YIr<sub>2</sub>PdB in P4/mmm, No. 123 / DFT-r2SCAN / avg. Bader vol. (Y) 13.2 Å^3 / avg. Bader vol. (Ir) 19.7 Å^3 / avg. Bader vol. (Pd) 16.7 Å^3 / avg. Bader vol. (B) 6.2 Å^3
GdBrF<sub>2</sub> in R-3m, No. 166 / r²SCAN+rVV10 shifted to the HSE06 gap / n<sub>∞</sub> 1.75 / optical permittivity ε<sub>opt</sub> 3.07 / RI at 589 nm 1.77 / Δn (long-wavelength limit) 0.008 / birefringence at 589 nm 0.009 / Abbe number V<sub>d</sub> 58
Cs2KYBr6 in P21/c / r²SCAN+rVV10 / centre of gravity of the occupied Br 4p states with respect to the top of the valence band -0.82 eV
ScAgGaSn in Pmmm / DFT-r2SCAN / calculated energy gap including spin-orbit interaction 0.00 eV